First-principles data

At the rev-vdW-DF2//r²SCAN+rVV10 level, the reaction O-H* + Ru(tmm)(CO)3 → O-Ru(CO)3(tmm·H)* (Ru(tmm)(CO)3 = tricarbonyl(trimethylenemethane)ruthenium) at a full inhibitor layer of octylphosphonic acid (bound by OctPO3H2 + OH* → PC8H18O3* + H2O; 0.7 per nm²) on methylated a-SiO2 slab modeling SiOCH, bearing 2.8 Si-CH3 groups and 1.4 OH groups per nm² (1.45 nm² cell) (remark: not checked against measurements; one patch of a glass that a learned potential made; the slab may have a lower form) shows an apparent activation energy relative to the separated reactants of 1.93 eV, an activation barrier from the adsorbed state of 2.49 eV, an increase in TS energy caused by the inhibitor, relative to the uninhibited surface, each at its best site of 1.46 eV and a reaction energy with the products still adsorbed, referenced to the separated reactants of 1.02 eV.